A (10-10)-oriented surface of SnAgLu [P6_3mc, no. 186] (d_slab = 8.0 Å) was studied in DFT-r2SCAN, where its WF equals 4.5 eV.
The (101) surface of Sr5Mg4Zn [P4/mmm] (11.9 Å film) was studied in DFT-PBEsol, where its WF equals 2.9 eV.
Within DFT (LDA), the (10-10) surface of Ti3Al [P63/mmc] (4.9 Å film) is found to have a WF of 3.6 eV.
The (101) surface of BaRh2Ge2 [I4/mmm] (11.8 Å film) was studied in DFT-HSE06, where its WF equals 4.0 eV.
Within DFT-PBEsol, a (001)-cut slab of InBa4O (thickness ≈ 9 Å, indices referred to the ordered cell) is found to have a WF of 2.1 eV.
A (001)-oriented surface of MoRh2O6 [P4_2/mnm, no. 136] (d_slab = 9.0 Å) was studied in DFT-r2SCAN, where its WF equals 4.3 eV.
Within DFT-HSE06, a (11-20)-oriented surface of NiPd3Co2 [P3m1, no. 156] (d_slab = 7.9 Å) is found to have a WF of 4.5 eV.
Within r2SCAN+rVV10, a (010)-oriented surface of V3Ti5C2N2 [Cm, no. 8] (d_slab = 3.4 Å) (remark: doubtful: the cells may be in different spin or electronic states, so their differences needn't come from the stated change) is found to have a WF of 3.7 eV.
Within DFT-r2SCAN, a (110)-oriented surface of InCo2Ta [Fm-3m, no. 225] (d_slab = 8.6 Å) is found to have a WF of 4.6 eV.
When TiB2 (P6/mmm) is measured, the work function is 4.19 eV. Within BLYP, a (10-11)-oriented surface of hexagonal titanium diboride (d_slab = 12.1 Å) is found to have a WF of 4.2 eV.
A (100)-oriented surface of Pt5Rh5Nb2 [C2/m, no. 12] (d_slab = 15.6 Å) was studied in HISS, where its WF equals 4.6 eV.
Within DFT-r2SCAN, a (110)-oriented surface of W3Ta5 [P4/mmm, no. 123] (d_slab = 11.4 Å) is found to have a WF of 4.9 eV.